Calculated properties

With HSE12s, we obtain for neutral Ag on the Pb site in cesium silver lead chloride (Cs2AgPbCl6) [I4/m] (40-site supercell) a density of states within about 0.4 eV of the Fermi level of 0.168 states/eV per atom.
Calculations on a (100)-oriented intermetallic La5IrGa2 surface [Pbam] (11.9 Å slab) with r2SCAN yield a calculated band gap of 0.00 eV.
With PET-OMAD-S (machine-learned potential), we obtain for titanium indium nitride (Ti3InN) [C2/m] an energy of formation of -0.97 eV per atom.
Calculations on a Sn dopant on a Bi site in magnesium yttrium bismuth oxide (Mg2YBiO6) [R3] (sublattice concentration 1/4) with r2SCAN yield a substitution energy of -0.62 eV.
Calculations on Co substituting for Ni (12-fold site) in CeNi9Si2 [I41/amd] (1 in 18) with PBEsol yield a density of states within about 0.4 eV of the Fermi level of 1.148 states/eV per atom.
Calculations on the (11-20) surface of SrZnOTe [P63mc] (6.2 Å film) with r2SCAN yield an ionization potential of 4.98 eV.
With r2SCAN+SOC, we obtain for an Ir dopant on a Rh site (9-fold site) in intermetallic ZrRhSn [P-62c] (sublattice concentration 1/12) a density of states within about 0.4 eV of the Fermi level of 0.357 states/eV per atom.
With GAM, we obtain for ordered CdSe0.8Te0.2 [I-4] a mean electron mass of 0.07 electron masses.